Simulation summary

1. interstitial H atom near the interface of a SiO2 layer on Si(110), 0.1 Å into Si from interface 2, 2 Si bonds at q = +1, 1 Si bonds at q = -1: HISS (remark: one site in one model; shallow levels aren't counted; its depth differs with its charge) stable charge state q for E_F = E_V (Si) 1 e, q at E_F = E_CBM of Si -1 e